According to r²SCAN ΔSCF on r²SCAN+rVV10 geometries, a Pt atom (in C9H15Pt; bonded to 8 C) of the adsorbed product of the step Pt(MeCp)Me3 → C9H15Pt* + H* (Pt(MeCp)Me3 dissociates at a C-H bond of the ring's methyl) on (2×2)-O_fcc/Pt(111) at θ_O = 0.25 (at a coverage of 0.94/nm²) (remark: its lab check passed, but had no case like this; the program warned about the relaxation's electronic state; the product may have lower forms; less sure for a transition metal in a compound) has a Pt 4f7/2 core-level binding energy (CLBE, Fermi-level reference, aligned to one measured peak) of 73.08 eV, a Pt 4f7/2 relative binding energy (substrate line set to zero) of 2.02 eV, an initial-state Pt 4f7/2 chemical shift referenced to the substrate signal of 0.72 eV and a final-state (screening) contribution to the Pt 4f7/2 binding energy shift from the substrate line of 1.30 eV.